[HSE06] trigonal HgGeS [P3m1], biaxially strained by -1.2% in the (0001) plane: computed direct band gap = 1.503 eV
[rev-vdW-DF2] Sc4As3Se [Cmmm]: volume = 20 Å3/atom
[SCAN0] Zn3Hg2Te5 [R3m]: computed band-gap energy = 1.6 eV
[PET-OMAD-S (machine-learned potential)] hexagonal NbAu2 [P6/mmm], P = 4 GPa (remark: without LO-TO splitting): top zone-centre optical mode = 185 1/cm
[r²SCAN] hexagonal RbY2InS4 [P-6m2], biaxially strained by -2% in the (11-20) plane: εs = 16
[RPA@PBEsol] tetragonal CoNiAg [I4mm] (remark: doubtful: it includes the strain energy of another functional's geometry): ΔHf = 0.2 eV atom⁻¹
[HISS] hexagonal TiCu2 [P6/mmm]: volume = 13 Å3/atom
[r²SCAN] monoclinic Sr4HfPbO8 [P2/m] (remark: without LO-TO splitting): top zone-centre optical mode = 630 1/cm
[AM05] trigonal CsKBiF6 [P3m1] (remark: doubtful: the cell and its end members may not have kept one structure): Cs2BiF6–K2BiF6 mixing energy (P-3m1 endmembers as reference) = 10.17 meV atom⁻¹
[GGA-PBEsol] vacancy-ordered double perovskite rubidium hexabromostannate, biaxially strained by +0.75% in the (001) plane: strain-induced change in total energy = 0.163 meV atom⁻¹, mean in-plane stress σ∥ (positive = tensile) = 0.127 GPa
[HSE06] tetragonal RuIn2 [P4/mmm]: minimum optical phonon frequency ω_min at the Γ point (imaginary modes negative) = 91.97 1/cm
[AM05] cubic Ca6ZrS8 [Fm-3m]: computed band-gap energy = 2.0 eV